Computed values

According to r²SCAN, Co3S4 in Fd-3m (at 600 K) has a frequency below which heat is carried (50%) of 79 cm-1 and a frequency below which heat is carried (90%) of 187 cm-1.
According to r²SCAN, NASICON-type NaZr₂(AsO₄)₃ (at 300 K) has a frequency below which heat is carried (50%) of 54 cm-1 and a frequency below which heat is carried (90%) of 231 cm-1.